Simulation summary

crystal; case; method; remark; aluminum 2p3/2 core-electron binding energy shift (ΔCEBE) from the same level in the substrate [eV]
bare (0001) surface of α-Al₂O₃; "surface Al atom (bonded to 3 O, and to Cl of the adsorbate; 0.4 Å above the adsorbate-free surface's top heavy atom) beside reacted BCl3 (split into BCl2 (on Al and O) and Cl (on Al)), surface coverage 0.73 nm⁻²"; PBEsol ΔSCF on r2SCAN+rVV10 geometries; "its lab check passed, but had no case like this; other products may be lower"; 0.82
clean (110)-oriented RuAl surface; "surface Al atom (bonded to 6 Ru and 2 Al, and to O of the adsorbate; 0.1 Å above the adsorbate-free surface's top heavy atom) beside intact adsorbed acetylacetone (enol), surface coverage 1.00 nm⁻²"; PBEsol ΔSCF on r2SCAN+rVV10 geometries; its lab check passed, but had no case like this; 0.71
clean (110)-oriented NiAl surface; "surface Al atom (bonded to 6 Ni and 4 Al, and to O of the adsorbate; 0.1 Å above the adsorbate-free surface's top heavy atom; one of 2 alike) beside intact adsorbed W(CO)6, surface coverage 1.08 nm⁻²"; RPBE ΔSCF on r2SCAN+rVV10 geometries; "its lab check passed, but had no case like this; at best metastable, as a reacted form is lower"; 0.54